Simulation summary

MgZn₄O₅ (space group R3m, #160) | GGA-PBE | cell length a: 3.272 angstrom | unit cell dimension c: 39.96 angstrom | crystallographic density Dx: 4.919 g/cm^3 | average nearest-neighbour interatomic distance: 1.999 angstrom | shortest bond length from Mg to its first coordination sphere: 1.987 angstrom | longest Mg bond length in the first coordination shell: 1.992 angstrom
LaIr₃Ge₂ (space group P6/mmm, #191) | GGA-PBEsol | cell length a: 5.632 angstrom | unit cell dimension c: 3.803 angstrom | crystallographic density Dx: 13.68 g/cm^3 | average nearest-neighbour interatomic distance: 2.627 angstrom
Zr₂NbV₂Re (space group C2/m, #12), (010) biaxial strain, ε = -3% | GGA-PBEsol | cell length a: 8.694 angstrom | b-axis length: 5.459 angstrom | unit cell dimension c: 5.096 angstrom | crystallographic density Dx: 9.350 g/cm^3 | average nearest-neighbour interatomic distance: 2.689 angstrom | shortest bond length from Re to its first coordination sphere: 2.548 angstrom
Sn₂Ge₅Si (space group P3m1, #156) | GGA-PBEsol | cell length a: 4.145 angstrom | unit cell dimension c: 13.59 angstrom | crystallographic density Dx: 5.162 g/cm^3 | average nearest-neighbour interatomic distance: 2.487 angstrom | shortest bond length from Ge to its first coordination sphere: 2.422 angstrom | longest Ge bond length in the first coordination shell: 2.658 angstrom